Simulation summary

[DFT-HSE06] baddeleyite-type hafnium oxide, N_i–Si_Hf complex (remark: N_i can rearrange into a lower defect): pairing energy (positive = bound) for Si_Hf• + N_i••• + h⁺ ⇌ (Si_Hf-N_i)••••• = 2.68 eV, pairing energy (positive = bound) for Si_Hf× + N_i••• ⇌ (Si_Hf-N_i)••• = 2.65 eV, pairing energy (positive = bound) for Si_Hf× + N_i•• ⇌ (Si_Hf-N_i)•• = 2.01 eV, pairing energy (positive = bound) for Si_Hf× + N_i• ⇌ (Si_Hf-N_i)• = 1.65 eV, pairing energy (positive = bound) for Si_Hf× + N_i′ ⇌ (Si_Hf-N_i)′ = 1.45 eV